Q: What does DFT-r2SCAN give for the complex formed by a titanium dopant on a molybdenum site and a fluorine dopant on a sulfur site (Ti$_{\mathrm{Mo}}$–F$_{\mathrm{S}}$) in molybdenite (MoS$_2$) (P6$_3$/mmc) (2H polytype, at the measured lattice, charge -1, atom: F with 1 Ti at 2.17 Å, 2 Mo at 2.20 Å and 1 S at 2.77 Å, part of the defect)?
A: The ground-state Bader charge of F is -0.73 e.

Task: estimate the r²SCAN on r²SCAN+rVV10 geometries result for a surface F atom (bonded to Hf, and to B of the adsorbate; 0.5 Å below the adsorbate-free surface's top heavy atom) beside intact adsorbed BF3 on fluorinated monoclinic HfO2(-111), with 18.3 F per nm² (coverage 0.76 per nm²) (remark: the surface is metastable, as it has a lower form; a bond of the surface opens).
Answer: ground-state Bader charge of F -0.78 e and Q$_{Bader}$ of F (final state, incl. core-hole charge) -0.03 e

Q: What does r²SCAN on r²SCAN+rVV10 geometries give for an F atom (bonded to Ti of the surface) of the adsorbed product of the step WF6 → WF5* + F* on bare (100) face of TiN (coverage 0.86 per nm²) (remark: the program warned about the relaxation's electronic state; the product may have lower forms)?
A: The ground-state Bader charge of F is -0.65 e, the Q$_{Bader}$ of F (final state, incl. core-hole charge) is 0.01 e and the extra electrons in the adsorbate's Bader volumes with the core hole relative to the ground state (overestimate of charge transfer) is 0.44.

Task: estimate the r²SCAN on r²SCAN+rVV10 geometries result for an F atom (in HF, which has no bond to the surface; bonded to H; accepting 2 H bonds from O, donating an H bond to O) of reacted atomic F (turned into HF (with H from the slab, with no bond to the surface)) on silanol-terminated SiO$_2$ (α-cristobalite, (101) face) with 4.9 single ≡Si–OH sites per nm² (coverage 0.61 per nm²) (remark: other products may be lower; less sure, as electrons probably drifted into a level that the hole pulls down).
Answer: Q$_{Bader}$ of F (final state, incl. core-hole charge) -0.02 e and extra electrons in the adsorbate's Bader volumes with the core hole relative to the ground state (overestimate of charge transfer) 0.17